Compound  Space group  System  Method  Remark  Result
AlGeSb  P-3m1, #164  -  HSE06  -  formation enthalpy 0.0 eV/atom
In2Al3As3Bi2  Imm2, #44  -  MS2  doubtful: it includes the strain energy of another functional's geometry  formation enthalpy -0.2 eV/atom
Cu2NaKTe2  C2/m, #12  -  PET-OMAD-S+D3(BJ) (machine-learned potential)  -  mean atomic volume 23 Å^3/atom
Ag2GeSeTe2  Cmc2_1, #36  -  LDA  doubtful: it includes the strain energy of another functional's geometry  formation enthalpy 0.0 eV/atom
Al2S2ClBr  Cm, #8  -  mTASK  -  computed band gap Eg 5.3 eV
ZnHg2Mg3Se6  P3m1, #156  -  vdW-DF2  -  formation enthalpy -0.8 eV/atom
PbIn2Br2I2  C2/m, #12  +1.6% biaxial strain parallel to (100)  r2SCAN  -  lowest Γ-point phonon frequency excluding acoustic modes (imaginary reported as negative) 21.83 cm⁻¹; direction-averaged optical dielectric constant 5.811; long-wavelength index of refraction (isotropic average) 2.411
AlRuMo6  Pm-3, #200  -  r2SCAN+SOC  -  mean atomic volume 15 Å^3/atom